Simulation summary

Task: estimate the PBEsol result for the band of the O-H stretch of weakly hydrogen-bonded OH bonded to three La (the higher in wavenumber of 2 such; one mode per cell) at the reacting site before the step O-HfCl3* + H2O → O-HfCl2(OH)* + HCl (earlier: HfCl4 binds at O-H and loses Cl as HCl) on hydroxylated hexagonal La2O3(0001) with 10.0 × 10¹⁴ OH per cm² (A_cell = 1.2 nm²) (remark: one of several forms of this termination).
Answer: d_avg of the bonds involved in the stretching mode 0.978 angstrom